- ruthenium monoaluminide (#221), freestanding 0.78 nm thick membrane with (111) surface orientation, made, 9 atomic layers thick, Al-terminated top and bottom, top side covered with 6.5 ordered F adatoms per nm², current in the [10-1] direction at 300 K, site-projected within atomic spheres: r2SCAN share of the ballistic conductance (layer 6 from the top, Ru) 14.8 %, share of the ballistic conductance (layer 7 from the top, Al) 1.0 %, share of the ballistic conductance (layer 8 from the top, Ru) 30.8 %, share of the ballistic conductance (layer 9 from the top, Al) 3.0 %